{"formula": "amorphous InGaZnO4 (cooled at 270 K/ps)", "case": "O atom (bonded to 2 In, 1 Ga and 1 Zn at 1.94 to 2.19 Å), defect-free, quenched sample 5", "xc": "DFT-r2SCAN", "remark": "such values missed their lab check; a learned potential made the glass", "¹⁷O quadrupole coupling constant (C_Q) [MHz]": 0.87, "electric-field-gradient (EFG) asymmetry η": 0.65}